Simulation summary

Compound & System & Functional & Remark & Result \\
\hline
hydroxylated α-Al2O3 (0001) with a bridging OH density of 15.3 nm⁻² & reaction O-H* + Ge(OMe)4 → O-Ge(OMe)3* + MeOH (first ligand exchange), 1.37 nm² cell & HSE06-D3(BJ)//r2SCAN+rVV10 & not checked against measurements & reaction energy from separated reactants to separated products -0.73 eV; E_rxn at the preferred site among those considered (non-interacting reactants to non-interacting products) -0.98 eV; reaction energy from isolated reactants to adsorbed products (before desorption) -1.44 eV; energy change on desorption of the product molecule (adsorbed → gas) 0.71 eV \\
F-terminated α-quartz SiO2(0001) (9.7 F/nm²) & etch step (*O)SiF3 + CHF3(g) → *OCHF2 + SiF4(g) (CHF3 breaking the last Si-O back bond; once the site has reacted with 1 HF), 1.44 nm² cell & r2SCAN+rVV10 & not checked against measurements & reaction energy from separated reactants to separated products 0.07 eV \\
reaction CpH* → (Cp)* + H* on Al-terminated D023-ZrAl3(110) & - & rev-vdW-DF2 & not checked against measurements & reaction energy with each species adsorbed separately -0.21 eV \\
clean tantalum (110) surface & reaction O2 → O* + O* (dissociative adsorption), 1.23 nm² cell & rev-vdW-DF2//r2SCAN+rVV10 & not checked against measurements & reaction energy with the separated reactants as the zero of energy, to the product -10.13 eV \\
Ni(cyclo[C(CHCH3)CHCHCHCH])* → Ni* + cyclo[C(CHCH3)CHCHCHCH]* on Al-terminated NiAl(100) & - & r2SCAN+rVV10//rev-vdW-DF2 & this method puts whole depositions too far uphill & reaction energy with each species adsorbed separately 0.10 eV \\
elementary step SiH2Cl2* → SiHCl2* + H* on the Si termination of NiSi2(111) at 8.7 nm⁻² Cl precoverage & 1.15 nm² cell & optB88-vdW//rev-vdW-DF2 & not checked against measurements; the surface itself rearranges; an adsorbed state may be short-lived & reaction energy with each species adsorbed separately 0.95 eV \\
H-Ge(111) surface with each top Ge atom singly terminated & etch step (*Ge)GeCl3 → *GeCl + GeCl2(g) (GeCl2 leaving; once the site has reacted with 2 HCl), 1.25 nm² cell & r2SCAN+rVV10 & this method missed its lab check on desorption; may include the relief of strain in an etched pit & reaction energy to separated products 0.97 eV \\
reaction AlCpI2* → AlI2* + (Cp)* on Al-terminated Ni2Al3(10-11) & - & rev-vdW-DF2 & this method puts whole depositions too far uphill; an adsorbate's ring lies on the surface, and has nearly left its metal & reaction energy with each species adsorbed separately -0.25 eV \\
*AlHF → *AlH + *F over Pt(111) & - & rev-vdW-DF2 & this method puts whole depositions too far uphill & reaction energy with each species adsorbed separately 1.40 eV \\
SiI3CH3(a) → CH3(a) + SiI3(a) at the Si-terminated Mo5Si3(110) surface & - & r2SCAN+rVV10//rev-vdW-DF2 & not checked against measurements & reaction energy with each species adsorbed separately -0.85 eV \\
formation of Al(CH3)2* and H* from AlH(CH3)2* on the Al/Sc-terminated Al3Sc(111) slab with N(CH3)2 preadsorbed at a surface density of 4.3 nm⁻² & 1.16 nm² cell & rev-vdW-DF2 & this method puts whole depositions too far uphill & reaction energy with each species adsorbed separately -0.15 eV \\
*BHF2 → *BHF + *F over Rh(100) & - & RPBE//rev-vdW-DF2 & not checked against measurements & reaction energy with each species adsorbed separately 0.98 eV \\
*CH3NC(CH3)NCH → *CH3NC(CH3)NC + *H over Co(0001) & - & r2SCAN+rVV10//rev-vdW-DF2 & not checked against measurements & reaction energy with each species adsorbed separately -0.09 eV \\
the reaction Si2H6* → 2 SiH3* on Si-terminated NbSi2(10-12) precovered with 6.5 Br per nm² & 1.53 nm² cell & optB88-vdW//rev-vdW-DF2 & not checked against measurements; the surface itself rearranges; an adsorbed state may be short-lived & reaction energy with each species adsorbed separately 0.06 eV \\
reaction SiH3CH3* → SiH2CH3* + H* on Si-terminated CoSi2(111) precovered with 0.7 iPr-dad per nm² & 1.49 nm² cell, iPr-dad: 1,4-diisopropyl-1,4-diazabutadiene & r2SCAN+rVV10//rev-vdW-DF2 & not checked against measurements & reaction energy with each species adsorbed separately -1.24 eV \\
dissociation of adsorbed CHCHC into adsorbed CHCC and adsorbed H on the Si-terminated (021) surface of ZrSi2 (c < a < b setting) & - & r2SCAN+rVV10//rev-vdW-DF2 & not checked against measurements & reaction energy with each species adsorbed separately 0.15 eV \\